{"compound": "RuPd", "space_group": "P4/nmm", "method": "DFT-r2SCAN", "intensity reflection coefficient at 450 nm [%]": 74, "intensity reflection coefficient at 550 nm [%]": 77, "intensity reflection coefficient at 633 nm [%]": 78, "intensity reflection coefficient at 650 nm [%]": 79}
{"compound": "BaMnGaF7", "space_group": "C2/c", "method": "r²SCAN+U", "shear modulus [GPa]": 27.9, "modulus of elasticity [GPa]": 74.1, "ν": 0.33, "crystal density [g cm⁻³]": 4.92, "bulk modulus [GPa]": 70.7, "A^U": 0.40}
{"compound": "K2MnI2Br2", "space_group": "C2/m", "method": "r²SCAN+U+rVV10", "calculated smallest direct band-gap energy Eg,dir [eV]": 3.68, "calculated Eg^SOC [eV]": 3.49}
{"compound": "ZrAu2Zn", "space_group": "Fm-3m", "method": "DFT-r2SCAN", "Zr 4d contribution to N(EF) in states per eV per Zr atom": 0.90, "Au 5d contribution to N(EF) in states per eV per Au atom": 0.093, "Zn 3d contribution to N(EF) in states per eV per Zn atom": 0.005}
{"compound": "AgGe2TeSe2", "space_group": "Cmc2_1", "method": "r²SCAN+rVV10", "interband ε2 at 0.5 eV": 17, "interband ε2 at 0.75 eV": 9.4, "interband ε2 at 1 eV": 8.9, "interband ε2 at 1.25 eV": 7.5, "interband ε2 at 1.5 eV": 5.2, "interband ε2 at 2 eV": 1.9}
{"compound": "BaAg2GeTe3S", "space_group": "P1", "method": "r²SCAN+rVV10", "single-crystal elastic constant C45 [GPa]": 2.6, "single-crystal elastic constant C46 [GPa]": -0.7, "single-crystal elastic constant C56 [GPa]": -2.9}
{"compound": "ascharite (Mg2[B2O4(OH)](OH))", "method": "r²SCAN shifted to the HSE06 gap", "n∞": 1.60, "ε∞": 2.58, "optical constant n at 589 nm": 1.62, "birefringence Δn at long wavelengths": 0.069, "birefringence (λ = 589 nm)": 0.071, "Abbe's number": 83, "experiment": "refractive index 1.649 (szaibelyite, at 589 nm, single value)"}
{"compound": "Rb2Pb2S3", "space_group": "C2/c", "method": "r²SCAN+rVV10", "main component Vzz of the EFG tensor at Rb [×10²¹ V/m²]": -4.57, "electric field gradient asymmetry η at the rubidium nucleus": 0.65, "Rb quadrupolar coupling magnitude [MHz]": 14.7, "highest nuclear quadrupole resonance frequency of rubidium [MHz]": 7.86, "main component Vzz of the EFG tensor at Pb [×10²¹ V/m²]": -26.7, "electric field gradient asymmetry η at the lead nucleus": 0.96}
{"compound": "Mg5Zn", "space_group": "Cm", "method": "DFT-r2SCAN", "mean net atomic charge of Zn from Bader analysis [e]": -2.30}
{"compound": "CsOsC3O3Cl3", "space_group": "P2_1/c", "method": "r²SCAN shifted to the HSE06 gap", "index of refraction at 15° to the a-axis for a wavelength of 589 nm": 1.78, "RI at 589 nm (along b)": 1.79, "RI at 589 nm (15° from the c axis)": 1.82}
{"compound": "CmF3", "space_group": "P6_3/mmc", "method": "DFT-HSE06", "calculated bandgap energy [eV]": 7.3}
{"compound": "Pt4Zn3Al", "space_group": "I4/mmm", "method": "DFT-r2SCAN", "remark": "metallic, and in good metals electrons carry most of the heat", "B/G": 2.48, "longitudinal sound velocity vL [km/s]": 4.58, "transverse speed of sound [km/s]": 2.34, "average sound velocity [km/s]": 2.63, "Debye temperature θD [K]": 323, "amorphous limit of the lattice thermal conductivity [W/(m·K)]": 0.88}